Calculated properties

| crystal | symmetry | system | functional | remark | result |
|---|---|---|---|---|---|
| Ge(001)-(2×1):H surface, apart from the reacting sites | - | reaction Si2Cl6(g) → SiCl3* + SiCl3* (dissociative adsorption) at the two atoms of one dimer (bare Ge and bare Ge), surface supercell of 2.56 nm² | HSE06-D3(BJ)//r2SCAN+rVV10 | r2SCAN+rVV10 missed its lab check on barriers; a higher saddle may lie on the way; a lower path may exist; other bonds change too | transition-state energy relative to an intermediate 2.06 eV; energy of the transition state above the separated reactants 0.10 eV; reverse reaction barrier 2.88 eV |
| elementary step Ru(CH3NC(CH3)NCH2)* ⟶ Ru* + CH3NC(CH3)NCH2* on Al/Ru-terminated RuAl(110) | - | - | RPBE//rev-vdW-DF2 | the saddle has no imaginary mode on a rigid slab | activation barrier relative to the adsorbed reactant 1.08 eV |
| the aqueous conversion of [Mn(C2HO4)(H2O)4]⁺ (octahedral, sextet, ligand bound by 2 carboxyl O, protonated at carboxyl O) to [Mn(C2HO4)(H2O)5]⁺ (octahedral, sextet, ligand bound by 1 carboxyl O, protonated at carboxyl O) | - | balanced by liquid water; ligand, in any protonation state: oxalate | ωB97M-V/SMD//B3LYP-D4 with 12 explicit outer waters and a learned potential's vibrations | not checked against measurements; unsure by about 10 kJ/mol | ΔG°(25 °C) 2.0 kJ mol⁻¹ |
| orthorhombic PtSi (platinum silicide) | Pnma | substrate-free layer, 1.79 nm thick, parallel to the (001) plane, slab of 24 atomic planes cleaved to leave Si 0.66 Å above the underlying Pt plane on each face, conduction along [010] at 300 K | PBEsol on rescaled r2SCAN geometries | not checked against measurements | ballistic conductance per unit width 10.3 G₀/nm; ballistic conductance per unit cross-sectional area 0.448 ×10¹⁵ S/m²; per-area ballistic conductance ratio (G/A)/(G/A)_bulk 1.03; ratio of electrical conductivity to that of the bulk for a common constant relaxation time 0.913 |
| Si (silicon) | - | substitutional W impurity (W_Si), charge -1, spin 1/2, about D2d symmetry, nucleus: Si with 4 Si at 2.35 to 2.36 Å, 4.52 Å from the atom with the most spin, mean of 8 alike | DD-PBE0 on HSE06 geometries | - | N↑ − N↓ in the atom's Voronoi cell 0.001 electrons |
| molecular O2 interstitial defect in amorphous InZnO (In/Zn = 1/2) | - | sites beside voids, averaged | HISS | a learned potential made the glass; not checked against measurements, and a related check on crystals missed | effective U of the defect 0.67 eV |
| hexagonal IrAl3 | P63/mmc | freestanding [0001]-oriented nanowire, 0.63 nm in diameter,, 16 atoms per unit cell, composition Al12Ir4 | r2SCAN | this method missed its lab check on elements' work functions; partly reconstructed from the ideal cut; counted from a Fermi level inside its gap | work function 4.46 eV |
| hydroxylated (0001) surface of α-Al2O3 at a bridging OH coverage of 15.3 nm⁻² | - | band of the torsion of CH3 bonded to Si (mixed with the skeletal bend at OH bonded to two Al; skeletal bend at Al bonded to six O; 4 modes per cell) at the reacting site before the step O-SiMe3* + AlMe3 → O-AlMe2* + SiMe4 (earlier: SiMe3(NMe2) binds at O-H and loses NMe2 as HNMe2), simulation cell of 1.4 nm² | PBEsol | such values missed their lab check in r2SCAN+rVV10; less sure, as it couples to atoms that were held | intensity-weighted mean harmonic frequency 329 cm-1 |
| pristine monoclinic HfO2(001) | - | surface Hf atom (bonded to 6 O, and to F of the adsorbate; 1.2 Å below the adsorbate-free surface's top heavy atom) beside reacted XeF2 (split into Xe (on Hf) and 2 × F (on Hf)), areal coverage of 0.95 per square nanometer | PBEsol ΔSCF on r2SCAN+rVV10 geometries | its lab check passed, but had no case like this; the surface is metastable, as it has a lower form; its calibration, in a metal, may not carry over; other products may be lower; less sure for a transition metal in a compound | Hf 4f7/2 binding energy (referenced to the vacuum level of the adsorbate-free surface, calibrated to one measured line) 21.74 eV |
| reactant complex (RC) for the insertion reaction RhCl3 + SiF2 → Rh(SiClF2)Cl2 in the gas phase | - | 2S+1 = 1 | PW6B95-D3(BJ)//ωB97X-D3(BJ) | not checked against measurements; a ground state's spin is unsure | H_rel (298 K, separated reactants as zero) -53.9 kJ mol⁻¹ |
| reaction Ti(CH3)Cl3* → Ti(CH2)Cl3* + H* on Al-terminated γ-TiAl(110) precovered with 8.8 H per nm² | - | A = 1.37 nm² | rev-vdW-DF2 | - | breaking C-H bond distance at the TS 1.69 Å; transition-state imaginary-mode wavenumber with immobile slab atoms, sign dropped 1060 cm-1; net Bader charge of the adsorbate at the transition state -2.37 e; ΔE_ZPE‡ for the forward reaction -0.18 eV |
| C vacancy near the SiO2/4H-SiC(1-100) interface | - | 0.2 Å into the 4H-SiC from interface 1, at a site bonded to 1 O + 3 Si, Fermi level at the VBM of 4H-SiC, against graphite | HSE06 | one site in one model; the defect moves or rebonds away from this site; its rebonding leaves an atom further out short of a bond; not checked against measurements | formation energy of the +1 charge state -3.51 eV; formation energy of the 0 charge state -2.02 eV; formation energy of the -1 charge state 1.79 eV |
| amorphous In-Ga-Zn oxide (In:Ga:Zn = 5:1:3) | - | H atom (neighbours Zn at 1.64 Å (which has 3 O), Zn at 1.73 Å (4 O); nearest O at 2.61 and 2.74 Å) at an O vacancy holding one H (charge -1; as H on metal; the missing O was bonded to 2 In and 2 Zn; nearest metals In at 1.6 Å, In at 2.0 Å, Zn at 2.1 Å, Zn at 3.2 Å and Zn at 3.5 Å) | r2SCAN | such values missed their lab check, which had only other elements; a learned potential made the glass; metals trap two of the electrons, and in HSE06 such forms are almost never as stable as charge +1 | ²H quadrupole coupling constant C_Q 0.065 MHz; EFG tensor asymmetry 0.37 |
| isolated In adatom on single-layer MoSe2 | - | - | transition-state theory on r2SCAN+rVV10 | this method missed its lab check on barriers; the program warned about an electronic state | adatom hop rate per path along the easy diffusion direction at 25 °C 4.6e+10 s⁻¹; adatom hop rate per path along the easy diffusion direction at 100 °C 9.8e+10 s⁻¹ |
| YF3(010) | - | reaction Y* + 3 F* + 3 HI(g) → Y vacancy + YI3(g) + 3 HF(g) at a top Y atom (originally bonded to 8 F), 1.66 nm² cell | RPBE//r2SCAN+rVV10 | r2SCAN+rVV10 missed its lab check on which materials etch | ΔE_overall per atom removed 3.99 eV |
| InAlP2(P-4m2):Se_P 3.12%, 6.8×10²⁰ cm⁻³ | - | ordered alloy supercell, periodic charge-neutral doping, pristine r2SCAN lattice constants, SOC not included | r2SCAN | not checked against measurements | conduction band edge shift ΔEc on doping (lowest split level) -0.131 eV; fraction of conduction-band-edge spectral weight in the lowest of the split levels 46 %; shift of the second-lowest split CBM level upon doping 0.022 eV; spectral weight of the second-lowest level of the split conduction band edge 50 % |
| cubic TaC (tantalum carbide) | Fm-3m | under (001)[110] shear, all other stress components relaxed | r2SCAN | past the first instability in r2SCAN | effective elastic constant of the slowest sound wave at shear strain γ = 21% 75.4 GPa; effective elastic constant of the slowest sound wave at shear strain γ = 24.5% 20.3 GPa |
| amorphous indium-gallium oxide (1:1 In:Ga) | - | O atom (bonded to 1 In and 2 Ga at 1.94 to 2.04 Å), quenched structure 7, no defects | r2SCAN | such values missed their lab check; a learned potential made the glass | ¹⁷O quadrupole coupling constant (C_Q) 5.71 MHz; EFG tensor asymmetry 0.58 |
| Pt cluster with 2 atoms on Rh(111) | - | unreacted with the surface | PBEsol | the same calculation in r2SCAN+rVV10 missed its lab check | energy of the heaped or upright form relative to the flat-lying form 2.39 eV |
| hexagonal lanthanum oxide | - | Zr–N complex (Zr_La–N_O), charge state 0, on a 4-coordinated O site, C_3v site symmetry | RPBE at r2SCAN's lattice | - | N–Zr bond length at the defect 1.976 Å |
| pseudomorphic Si0.5Ge0.5 on Si(001) | - | Ge atom (bonded to 3 Si at 2.38 to 2.40 Å and 1 Ge at 2.43 Å; 3.8 Å from the defect's centre; 0.7 Å into the Si0.5Ge0.5 from the interface) at a Ge vacancy (charge 0; 3.5 Å into the Si0.5Ge0.5 from the interface) in a stack | r2SCAN ΔSCF on HSE06 geometries | atoms' shifts narrowly missed their lab check; one small model of the interface | ΔEB(Ge 2p) with respect to the mean EB inside the Si0.5Ge0.5 without the defect -0.13 eV |
| GaN (gallium nitride) | - | K on the Ga site (K_Ga), charge 0, spin 1, about Cs symmetry, nucleus: Ga with 4 N at 1.92 to 1.96 Å, 1.96 Å from the atom with the most spin, mean of 2 alike | r2SCAN on HSE06 geometries | the isotropic part lacks core polarization; in a test radical the isotropic part was over 25% off the all-electron value | A_iso(⁶⁹Ga) -40.2 MHz; b(⁶⁹Ga) (axial hf term, A∥ = a + 2b) -1.44 MHz |
| H-covered 4H-SiC(11-20) (bare starting surface, 29.8 H nm⁻²) | - | cell area 1.07 nm² | r2SCAN+rVV10 | a rebuilt layer, which a real surface needn't reach | number of severed backbonds in the slab cell 12 |
| aqueous half-reaction [TiOF2(OH)2]²⁻ + H2O + H⁺ + e⁻ ⇌ [TiF2(OH)3(H2O)]²⁻ | - | - | ωB97M-V/SMD//B3LYP-D4 with no outer waters | this method missed its lab check; the method's mean absolute error on like measurements is 0.49 V | standard reduction potential E° versus the standard hydrogen electrode -0.78 V |
| adsorbate-free Ru (0001) facet | - | Br atom (bonded to Si, and to Ru of the surface; one of 3 alike) of intact adsorbed SiBr4, areal coverage of 0.99 per square nanometer | RPBE ΔSCF on r2SCAN+rVV10 geometries | its lab check passed, but had no case like this; at best metastable, as a reacted form is lower | Br 3d5/2 core-level binding energy relative to EF (calibrated against one experimental peak) 70.13 eV |
| initially pristine α-MoO3(010) with HBr adsorbed at 10.8 nm⁻² | - | cell area 1.29 nm² | HSE06//r2SCAN+rVV10 | a rebuilt layer, which a real surface needn't reach; the slab may be too thin | E_HOMO of the slab's top half (vs. vacuum level) -7.67 eV; E_CBM − E_vac for the slab's top half -6.17 eV |
| perovskite superlattice with SrTiO3 and SrZrO3 layered parallel to the (001) plane | - | 2 and 2 cation planes in turn, stress-free, space group Pmc21 | DD-PBE0 on r2SCAN+rVV10 geometries | not checked against measurements | calculated E_gap 4.49 eV |
| tetragonal CuAl2 (copper dialuminide) | I4/mcm | substrate-free layer, 1.1 nm thick, parallel to the (100) plane, ordered chlorine adsorption at 3.5 atoms/nm² on the upper face of a slab of 11 atomic planes, each side ending in Al initially 1.09 Å from the Al plane beneath | RPBE on rescaled r2SCAN geometries | this method missed its lab check on elements' work functions; partly reconstructed from the ideal cut | mean work function φ (upper and lower surfaces) 4.75 eV |
| rock salt Al0.75Sc0.25N with As on 2.08% of the anion sites | - | stress-free, one quasi-random Al36Sc12N47As cell | LDA | not checked against measurements | unit-cell edge length a 4.167 Å |
| amorphous Ga2O3 | - | Ga atom (bonded to 4 O at 1.81 to 1.93 Å), defect-free, quenched sample 5 | HSE06 on r2SCAN geometries | such values missed their lab check; a learned potential made the glass | ⁷¹Ga quadrupole coupling constant (C_Q) 31.7 MHz |
| solid C9H20BN (SMILES [BH3-][N+]12CCCCC1CCCC2) | - | molecular crystal, orthorhombic, sp. gr. Pnma, 4 f.u. per unit cell | rev-vdW-DF2 | this method missed its lab check on differences between like compounds; melting and decomposition are ignored; this functional's sublimation energies depend on the pseudopotentials | decadic logarithm of the saturation pressure p_sat in Pa at 25 °C -1.3; decadic logarithm of the saturation pressure p_sat in Pa at 50 °C 0.0; decadic logarithm of the saturation pressure p_sat in Pa at 100 °C 2.0; decadic logarithm of the saturation pressure p_sat in Pa at 150 °C 3.5; sublimation point at 1 Torr 377 K |
| Si-C scission of SiF3-CH2F by HF2⁻ in water, modelling a low-k film before or after plasma exposure | - | 3 additional explicit H₂O, etchant at 1 mol L⁻¹, associative reaction path | ωB97M-V/SMD//B3LYP-D4 | this method missed its lab check | electronic energy of INT1 (adduct) relative to the isolated reactants -93.8 kJ mol⁻¹; second-TS electronic energy referenced to the separated reactants, Si-F forms and H transfer -69.2 kJ mol⁻¹; INT2 (adduct) electronic energy relative to infinitely separated reactants -94.5 kJ mol⁻¹; E_rel(TS3) vs. separated reactants, Si-C breaking, 2 H transferred 3.3 kJ mol⁻¹; electronic energy of the product complex relative to the isolated reactants -228.5 kJ mol⁻¹ |